Calculated properties

We ran r2SCAN+SOC on the (11-20) surface of NbWCN (space group P3m1) (5.8 Å film) and found that its work function is 4.35 eV.

We ran WC on the point defect Cd_Sb (site 1 of 2) in a sheet of ScBiSb2Te6 (site fraction 1/4) (remark: doubtful) and found that its work function is 5.07 eV.

When the C49 zirconium disilicide (0 0 1) surface (film thickness 5.5 Å) is calculated with AM05, the work function is 4.06 eV. When ZrSi2 (Cmcm) is measured, the work function is 3.9 eV.

When a (0 1 0) slab of NaY2ScS4 (sodium yttrium scandium sulfide) (space group C2/m) (film thickness 5.8 Å) is calculated with DFT-r2SCAN, the work function is 2.56 eV.

We ran DFT-PBE on a (1 0 0) slab of Zr-Ga compound Zr3Ga2 (space group P4/mbm) (film thickness 14.5 Å) and found that its work function is 3.22 eV.

When the C16 Zr2Ni (1 0 1) surface (space group I4/mcm) (film thickness 4.0 Å) is calculated with DFT-PBEsol, the work function is 3.64 eV.

When a nanosheet of YCBr (space group C2/m) (2-layer) is calculated with PBE+D3(BJ), the work function is 4.54 eV.

We ran DFT-r2SCAN on the (010) surface of C54 TiGe2 (space group Fddd) (10.7 Å film) and found that its work function is 4.68 eV.

We ran DFT-PBEsol on the B1 indium(III) nitride (1 1 0) surface (film thickness 6.6 Å) and found that its work function is 4.60 eV.

We ran DFT-PBEsol on the ε-Ag3Sn (1 0 0) surface (film thickness 11.9 Å) and found that its work function is 4.53 eV.

When a (1 1 0) slab of Ru-Al compound RuAl2 (space group I4/mmm) (film thickness 8.8 Å) is calculated with DFT-PBEsol, the work function is 4.53 eV.

When a (001) slab of Ta2VC3 (tantalum vanadium carbide) (around 14 Å thick, {110} surface in the parent cubic setting, substitutional Hf on the outermost Ta sites) is calculated with optB88-vdW, the work function is 3.74 eV.

When a nanosheet of carbon (space group R-3m) (2-layer) is calculated with optB86b-vdW (remark: doubtful), the work function is 4.40 eV. Experimentally, C (graphene) has a work function of 4.5 eV (monolayer, pristine, undoped).

When a (0001) slab of cobalt (thickness t ≈ 12 Å) is calculated with PW91, the work function is 5.05 eV.

When a sheet of VTaAs2Br2 is calculated with DFT-PBEsol (remark: doubtful), the work function is 3.94 eV.

When a (010) slab of platinum silicide (roughly 7 Å in thickness, outermost Pt sites occupied by Pd) is calculated with DFT-PBE, the work function is 4.73 eV.